r2SCAN meta-GGA predicts that Na2SnZrSe2S2 (P2/m) has a mean distance from Se to its 6 nearest neighbours of 2.868 Å and a mean distance from S to its 6 nearest neighbours of 2.879 Å.
r2SCAN meta-GGA gives CaSe₄SnSr₂ (No. 10) a mean distance from Se to its 6 nearest neighbours of 3.074 Å.
r2SCAN meta-GGA gives Cd₂Mg₂SSe₃ (No. 25) a mean distance from Se to its 6 nearest neighbours of 2.781 Å.
r2SCAN meta-GGA predicts that ordered HfTe₀.₅Se₀.₅ (No. 7) has a mean distance from Se to its 6 nearest neighbours of 2.794 Å and a mean distance from Te to its 6 nearest neighbours of 2.825 Å.
r²SCAN+D3(BJ) gives Bi₂SSb₂SeTe₄ (No. 10) a mean distance from Se to its 6 nearest neighbours of 3.038 Å and a mean distance from S to its 6 nearest neighbours of 2.977 Å.
r2SCAN meta-GGA predicts that Li₂S₂ScSe₂Y (No. 10) has a mean distance from Se to its 6 nearest neighbours of 2.741 Å and a mean distance from S to its 6 nearest neighbours of 2.743 Å.
r2SCAN meta-GGA predicts that AcNaPb₂S₂Se₂ (No. 44) has a mean distance from Se to its 6 nearest neighbours of 3.075 Å.
r2SCAN meta-GGA predicts that K₂SSe₃SnTh (No. 6) has a mean distance from Se to its 6 nearest neighbours of 3.148 Å and a mean distance from S to its 6 nearest neighbours of 3.114 Å.
HSE06 hybrid DFT predicts that Cd₂Mg₂S₃Se (No. 44) has a mean distance from Se to its 6 nearest neighbours of 2.730 Å.
r2SCAN meta-GGA gives Zr8Se3S (Imm2) a mean distance from Se to its 6 nearest neighbours of 2.759 Å.
HSE06 hybrid DFT gives AcLaSe₄Tl₂ (No. 10) a mean distance from Se to its 6 nearest neighbours of 3.236 Å.
r2SCAN meta-GGA predicts that K₃La₃S₃Se₂Te (No. 8) has a mean distance from Se to its 6 nearest neighbours of 3.203 Å and a mean distance from Te to its 6 nearest neighbours of 3.301 Å.